Crystal, Space group, Case, experiment, Method, Remark, Result
Ga4PBi3, P-43m, -, -, PBEsol+D3(BJ), -, density of electronic states g(E) within roughly 0.4 eV on either side of the Fermi level 0.098 states/eV per atom
aluminum thiophosphate, "C2/m, No. 12", "neutral point defect V_S (3-fold site), 48-atom supercell, elemental reference states", -, HSE06+D3(BJ), doubtful: it includes the strain energy of another functional's geometry, E_form 1.80 eV
(110)-oriented SnZrS₄ surface, "Imma, No. 74", thickness t = 5.1 Å, -, HSE03, -, calculated minimum direct band gap 2.088 eV
Li4BaSrO4, C2/m, -, -, DFT-PBEsol, doubtful, harmonic mean of the directional hole effective masses 1.458 m_0; modulus of rigidity (Hill average) 26.38 GPa; VRH-averaged elastic modulus E 69.43 GPa; VRH Poisson's ratio 0.316; polycrystalline longitudinal sound velocity 4.873 km s⁻¹; transverse elastic wave velocity in the polycrystal 2.527 km s⁻¹
Ag7Al3, P-1, "(100) surface, 7.8 Å film", -, optB88-vdW, doubtful: it includes the strain energy of another functional's geometry, surface energy 1.17 J/m^2
(101̄1)-oriented tantalum hemicarbide surface, "P3̄1m, No. 162", thickness t = 10.1 Å, "bulk Ta2C (hexagonal): band gap = 0 eV (metallic, no gap)", vdW-DF3-opt1, -, calculated energy gap 0.00 eV
YCaTeSe, "R3m, No. 160", "neutral point defect Nᵢ, 28-atom supercell, elemental reference states", -, SevenNet-l3i5 (machine-learned potential), -, E_form -1.88 eV
VHfBr₆, "P3̄1m, No. 162", "point defect S_Br, on 1 of 18 sublattice sites", -, optB88-vdW, -, calculated energy gap between occupied and unoccupied states 0.115 eV